| compound | case | method | result |
|---|---|---|---|
| the gas-phase insertion MoH2(EtCp)2 + SiF2 → MoH(SiHF2)(EtCp)2 | - | ωB97X-D3(BJ) | Mo-H distance (reacting bond in the first reactant) 1.67 Å; Mo-H Mayer bond order (reacting bond in the first reactant) 0.84; Hirshfeld charge on the Mo in the first reactant 0.35 e |
| the gas-phase ligand exchange MoH(O)2Br + BH3 → MoH2(O)2 + BH2Br | - | ωB97X-D3(BJ) | Mo-H distance (new bond in the first product) 1.72 Å; Mo-H Mayer bond order (new bond in the first product) 0.94; Hirshfeld charge on the Mo in the first product 0.86 e; B-Br distance (new bond in the second product) 1.89 Å; B-Br Mayer bond order (new bond in the second product) 1.34; Hirshfeld charge on the B in the second product 0.15 e |
| the reactant complex of the gas-phase silylation MoH2Cp2 + Si2Cl6 → MoH(SiCl3)Cp2 + SiHCl3 | singlet | ωB97X-D3(BJ) | Mo-H distance (bond that the reaction breaks) 1.69 Å; Mo-H Mayer bond order (bond that the reaction breaks) 0.80; Si-Si distance (bond that the reaction breaks) 2.34 Å; Si-Si Mayer bond order (bond that the reaction breaks) 0.89; Mo-Si distance (bond that the reaction forms) 4.54 Å; Mo-Si Mayer bond order (bond that the reaction forms) 0.00 |